Computed values

## Zr2InS3 (P-3m1), (10-10) plane strained biaxially by +1.6%, remaining dimensions unchanged
DFT (PBE) results
mean distance to the nearest neighbour: 2.741 Å
shortest distance from In to its first shell of neighbours: 3.501 Å
longest distance from In to its first shell of neighbours: 3.732 Å

## FeNiHf2O6 (R3), (0001) plane strained biaxially by +4.5%, remaining dimensions unchanged
DFT (PBEsol) results
mean distance to the nearest neighbour: 2.092 Å
shortest distance from Ni to its first shell of neighbours: 2.178 Å
longest distance from Ni to its first shell of neighbours: 2.257 Å

## Cs2PtAuO6 (Fm-3m), with the lattice vectors of Cs2PtAuF6
DFT (PBE) results
mean distance to the nearest neighbour: 2.275 Å
mean distance from the O site to its first shell of neighbours: 1.932 Å

## Si2CGe (Pmm2), +6.75% shear, axes [100] and [001]
DFT (PBE) results
mean distance to the nearest neighbour: 2.083 Å
shortest distance from C to its first shell of neighbours: 1.965 Å
longest distance from C to its first shell of neighbours: 2.106 Å

## Bi3Sb3SeS2Te6, ultrathin sheet, in-plane εxx = εyy = +0.8%
DFT-LDA results
mean distance to the nearest neighbour: 2.911 Å
height between the outermost atoms: 7.232 Å
shortest distance from Sb to its first shell of neighbours: 2.966 Å
longest distance from Sb to its first shell of neighbours: 3.127 Å

## CsBaI3 (Pnma), -2.25% uniaxial strain along [001], other dimensions held
r2SCAN meta-GGA results
mean distance to the nearest neighbour: 3.522 Å
shortest distance from Ba to its first shell of neighbours: 3.403 Å
longest distance from Ba to its first shell of neighbours: 3.707 Å

## GaSbSeTe2, sheet
r2SCAN meta-GGA results
mean distance to the nearest neighbour: 2.847 Å
height between the outermost atoms: 6.625 Å
lattice constant a: 4.085 Å
mean distance from the Ga site to its 6 nearest neighbours: 2.808 Å

## SiTa (I-4m2), with the lattice vectors of SiGa
DFT (PBE) results
mean distance to the nearest neighbour: 2.603 Å
mean distance from the Ta site to its 6 nearest neighbours: 2.646 Å

## Ag3In4Sb (Pm), +2.25% shear strain between [100] and [010]
DFT (PBEsol) results
mean distance to the nearest neighbour: 2.803 Å
shortest distance from Sb to its first shell of neighbours: 2.803 Å
longest distance from Sb to its first shell of neighbours: 3.003 Å

## SnSi3 (Fmm2), with the lattice vectors of GeSi3
DFT (PBE) results
mean distance to the nearest neighbour: 2.348 Å
mean distance from the Sn site to its 4 nearest neighbours: 2.511 Å

## HfZrSnS6 (P3m1), with the lattice vectors of HfZrSnSe6
r²SCAN+D3(BJ) results
mean distance to the nearest neighbour: 2.592 Å
mean distance from the S site to its 3 nearest neighbours: 2.592 Å

## InAlP2 (P3m1), (11-20) plane strained biaxially by +2%, remaining dimensions unchanged
DFT (PBEsol) results
mean distance to the nearest neighbour: 2.444 Å
shortest distance from Al to its first shell of neighbours: 2.402 Å
longest distance from Al to its first shell of neighbours: 2.460 Å